Calculated properties

formula & system & method & remark & result \\
\hline
F-Si(110) surface with each top Si atom singly terminated & etch step (*Si)(*SiF)2SiF + H2O(g) → (*Si)(*SiF)2Si(OH) + HF(g) (H2O replacing F), 1.25 nm² cell & HSE06-D3(BJ)//r2SCAN+rVV10 with a CCSD(T) cluster correction & not checked against measurements & adsorption energy of the pre-reaction complex (negative if exothermic) -0.31 eV; reaction energy from separated reactants to separated products 0.19 eV; reaction energy ΔE$_r$ (free reactants to adsorbed products, desorption excluded) 0.52 eV \\
shorted parallel-plate capacitor made of (0001)-oriented WZ Ga$_{0.67}$Sc$_{0.33}$N and (111)-oriented, silicon-terminated NiSi$_2$ electrodes & 8 cation planes thick, ordered alloy with zigzag chains of the rarer cation, fluorite-type NiSi2 strained to fit the film, abrupt single-domain model, at the interface that the polarization points toward & r2SCAN+rVV10 & not checked against measurements & d$_{int}$ (last cation plane of the film to first plane of the electrode) 2.36 angstrom; intralayer buckling of the electrode's 1st layer 0.14 angstrom; areal Bader charge density of the nearer half of the electrode -2.17 e/nm²; average atoms-in-molecules (AIM) charge q(N) of the film's outermost nitrogen -1.64 e; furthest extent of the film's nitrogen beyond its last cation layer towards the electrode -0.59 angstrom \\